{"compound": "NiPtS2", "space_group": "P41", "method": "r²SCAN+rVV10", "calculated density [g/cm^3]": 8.42, "formation energy ΔEcp relative to the most competing phases [meV per atom]": 20, "E_coh [eV per atom]": 4.79}
{"compound": "Sn2(PO4)F", "space_group": "P-1", "method": "r²SCAN+rVV10", "cell volume per atom [Å³/atom]": 15.9}
{"compound": "SrGa2O3Cl2", "space_group": "P-3", "method": "r²SCANh", "ΔHf [eV per atom]": -2.35}
{"compound": "Zn4As2Se", "space_group": "P-4m2", "method": "r²SCAN+rVV10", "ΔHf [eV per atom]": -0.37}